{"formula": "Mg2Al3InSe8", "sg": "No. 166", "xc": "DFT (PBEsol)", "remark": "doubtful", "static permittivity": 12.6}
{"formula": "K2MgCdAs2", "sg": "P-4m2", "xc": "DFT (PBEsol)", "remark": "doubtful", "static permittivity": 14.9}
{"formula": "low cristobalite (silicon dioxide)", "xc": "DFT (PBEsol)", "static permittivity": 4.1, "lab value": "static permittivity = 3.81 (cristobalite, ceramic, microwave frequency)"}
{"formula": "BiGaS3", "sg": "No. 11", "xc": "DFT (PBEsol)", "static permittivity": 18.0}
{"formula": "YScGa2N4", "sg": "No. 12", "xc": "r2SCAN meta-GGA", "static permittivity": 37.6}
{"formula": "CsRb2P", "sg": "No. 225", "xc": "DFT (PBEsol)", "remark": "doubtful", "static permittivity": 27.9}
{"formula": "KGeO6I", "sg": "No. 149", "xc": "PBEsol+D3(BJ)", "static permittivity": 7.3}
{"formula": "Al3GaC2O2", "sg": "No. 42", "xc": "r2SCAN meta-GGA", "static permittivity": 12.1}
{"formula": "LaLuCu2O2Se2", "sg": "No. 99", "case": "-2% equibiaxial strain in (100)", "xc": "DFT (PBEsol)", "remark": "doubtful", "static permittivity": 19.8}
{"formula": "LuScIn2N4", "sg": "No. 10", "xc": "DFT (PBEsol)", "static permittivity": 44.1}
{"formula": "MgNa2SnS4", "sg": "No. 82", "xc": "DFT (PBEsol)", "remark": "doubtful: it relaxed to a cell whose proportions differ from the given one's by over 8%", "static permittivity": 7.9}
{"formula": "platinum dinitride", "sg": "No. 205", "case": "+0.75% strain applied along the [001] axis", "xc": "r2SCAN meta-GGA", "static permittivity": 19.7}
{"formula": "CsRbLu2O4", "sg": "No. 187", "xc": "r2SCAN meta-GGA", "static permittivity": 15.2}
{"formula": "Sr2GeSiN4", "sg": "No. 82", "case": "fixed Ca2GeSiN4 cell", "xc": "r2SCAN meta-GGA", "static permittivity": 11.6}
{"formula": "InGa3P4", "sg": "No. 160", "xc": "DFT (PBEsol)", "remark": "doubtful", "static permittivity": 13.2}
{"formula": "Sr2YAgF8", "sg": "No. 139", "xc": "r2SCAN meta-GGA", "static permittivity": 7.6}
{"formula": "Ba4P2ClBr", "sg": "P2/m", "xc": "DFT (PBEsol)", "remark": "doubtful", "static permittivity": 16.5}
{"formula": "Al3GaP2As2", "sg": "No. 38", "case": "+1.6% strain applied along the [100] axis", "xc": "r²SCAN+D3(BJ)", "static permittivity": 10.4}
{"formula": "MgAlInSe4", "sg": "No. 74", "xc": "r2SCAN meta-GGA", "static permittivity": 12.3}
{"formula": "SrHe2TiF6", "sg": "No. 225", "case": "fixed CaHe2TiF6 cell", "xc": "r²SCAN+D3(BJ)", "static permittivity": 5.9}
{"formula": "chalcopyrite magnesium silicon arsenide", "case": "external pressure of 1 GPa", "xc": "r²SCAN+D3(BJ)-ATM", "static permittivity": 10.6}
{"formula": "In5GaP6", "sg": "P31m", "xc": "DFT (PBEsol)", "remark": "doubtful", "static permittivity": 13.5}
{"formula": "A-type yttrium(III) oxide", "sg": "No. 164", "case": "+2.4% biaxial (0001) strain at constant perpendicular cell length", "xc": "r2SCAN meta-GGA", "static permittivity": 24.0, "lab value": "Y2O3 (Ia-3): static permittivity = 15 (gate dielectric)"}
{"formula": "CdBiS2Br", "sg": "C2/m", "xc": "DFT (PBEsol)", "static permittivity": 34.6}
{"formula": "Zn6ZrO8", "sg": "No. 225", "xc": "PBEsol+U", "static permittivity": 27.6}
{"formula": "RbK3Na4S4", "sg": "No. 107", "case": "applied [100]–[001] shear of +3.6%", "xc": "r2SCAN meta-GGA", "static permittivity": 8.0}
{"formula": "BaZnSbH", "sg": "P3m1", "xc": "DFT (PBEsol)", "remark": "doubtful", "static permittivity": 17.3}
{"formula": "Ca2MgO3", "sg": "Immm", "case": "at 3 GPa", "xc": "r2SCAN meta-GGA", "static permittivity": 36.5}
{"formula": "Mg6ZnO7", "sg": "R-3m", "xc": "DFT (PBEsol)", "static permittivity": 11.6}
{"formula": "LiNbO3-type zinc metatitanate", "case": "-3% strain applied along the [0001] axis", "xc": "r²SCAN+D3(BJ)-ATM", "static permittivity": 36.8, "lab value": "unstrained ZnTiO3 (R-3): static permittivity = 19 (microwave dielectric resonator)"}
{"formula": "Ag2CuTaTe4", "sg": "No. 111", "case": "external pressure of 6 GPa", "xc": "r²SCAN+D3(BJ)-ATM", "static permittivity": 10.0}
{"formula": "ilmenite sodium niobium oxide", "xc": "DFT (PBEsol)", "static permittivity": 14.5, "lab value": "NaNbO3 (perovskite, Pbcm): static permittivity = 350"}